Within DFT-r2SCAN, the (011) facet of CrFe2As6 (P2/m) is found to have a workfunction of 4.72 eV.

Within AMSET (on r2SCAN's bands), Ho2S3 (Pnma) is found to have an electron mobility (μe) in the PD of 69.1 cm²/Vs and a μh (photodiode) of 28.7 cm²/Vs.

Al2CS (I-42d) was studied in DFT-r2SCAN, where its density equals 2.68 g/cm³, its E_hull (compound itself excluded from the hull) equals -21 meV/atom and its atomisation energy per atom equals 5.16 eV per atom.

Within r2SCAN+rVV10, Ti2TaCo (P4/mmm) is found to have a largest atomic magnetic moment of 1.31 Bohr magnetons, a Js of 0.14 T, a magnitude of the spin polarization at the Fermi level of 10 % and an energy gain of the FM state over the most stable alternative spin configuration of 13 meV per magnetic atom.